First-principles data

crystal & system & method & remark & energy difference ΔE with respect to N at the surface adsorption site [eV] \\
\hline
interstitial N in the subsurface of Si-terminated NbSi2(10-12) & the most weakly bound atom of an adsorbed layer of 4.9 N atoms/nm² (5 per cell), with the others left on the surface, most stable site 2.15 to 4.3 Å deep & RPBE on rescaled rev-vdW-DF2 geometries & the same calculation in rev-vdW-DF2 missed its lab check on pure metals & 1.64 \\